{"formula": "ordered W0.5Mo0.5S2", "sg": "No. 187", "case": "Bi(Mo) center, 1-in-4 replacement", "xc": "PBE+D3(BJ)", "energy of substitution [eV]": 6.31}
{"formula": "HfTiCN", "sg": "No. 160", "case": "V(C)^{0} center (next to 6 Ti), 32-atom simulation cell", "xc": "PBE", "electronic density of states near the Fermi level (within about 0.4 eV) [states/eV per atom]": 0.277}
{"formula": "ZrGeO4", "sg": "No. 119", "case": "(100) surface, t_film = 7.7 Å", "xc": "PBE", "electron affinity (EA) [eV]": 3.88}
{"formula": "GaCl2", "sg": "No. 52", "case": "(001) surface, t_film = 9.5 Å", "xc": "PET-MAD-S 1.6 (machine-learned potential)", "surface formation energy [J m-2]": 0.07}
{"formula": "SnGe2SeTe2", "sg": "No. 156", "case": "V(Ge)^{0} center (next to 3 Se and 3 Te), supercell size: 24 atoms, reference: pure elements", "xc": "PET-MAD-S 1.6 (machine-learned potential)", "remark": "doubtful: it includes the strain energy of another functional's geometry", "ΔEf [eV]": 0.06}
{"formula": "InGa3Al2As4N2", "sg": "Cm", "xc": "LAK", "electronic density of states near the Fermi level (within about 0.4 eV) [states/eV per atom]": 0.030}
{"formula": "NbCrC2", "sg": "No. 187", "case": "(11-20) surface, t_film = 8.7 Å", "xc": "r2SCAN", "remark": "doubtful", "electronic density of states near the Fermi level (within about 0.2 eV) [states/eV per atom]": 0.621}
{"formula": "In4Se3S", "sg": "P3m1", "case": "neutral Se-on-S antisite, 32-atom cell, from the pure elements", "xc": "MACE-MPA-0+D3(BJ) (machine-learned potential)", "ΔEf [eV]": 0.13}
{"formula": "MgZnSe2", "sg": "P3m1", "case": "neutral Zn vacancy, under -0.8% of biaxial strain in the (0001) plane, 36-atom cell", "xc": "PBEsol", "average displacement of first-nearest-neighbor atoms away from the defect site [angstrom]": -0.064, "maximum atomic displacement in the host lattice [angstrom]": 0.306}
{"formula": "PbSnSi3Ge5", "sg": "No. 1", "xc": "PET-MAD-S 1.6 (machine-learned potential)", "formation enthalpy [eV per atom]": 0.09}
{"formula": "ordered CdS0.5Se0.5", "sg": "No. 160", "case": "(11-20) surface, t_film = 8.4 Å", "xc": "HSE06@PBE", "electron affinity (EA) [eV]": 4.08}
{"formula": "BiLiI4", "sg": "No. 74", "xc": "PBE+D3(BJ)", "calculated band gap [eV]": 1.69}
{"formula": "Si2CGe", "sg": "No. 156", "xc": "PW91", "electronic density of states near the Fermi level (within about 0.4 eV) [states/eV per atom]": 0.202}
{"formula": "W2Mo2S7Se", "sg": "P3m1", "case": "neutral Mo vacancy (site 1 of 2), 36-atom cell, from the pure elements", "xc": "rev-vdW-DF2", "ΔEf [eV]": 6.66}
{"formula": "ZnAsS", "sg": "Pnma", "case": "(010) surface, 5.5 Å film", "xc": "PBEsol", "calculated band gap [eV]": 0.00}
{"formula": "Cu5In3O4", "sg": "No. 3", "case": "(100) surface, t_film = 4.5 Å", "xc": "PBE", "avg. NN distance rNN [angstrom]": 1.940, "z_max − z_min of the slab's atomic positions [angstrom]": 4.469, "closest atom–atom distance [angstrom]": 1.841}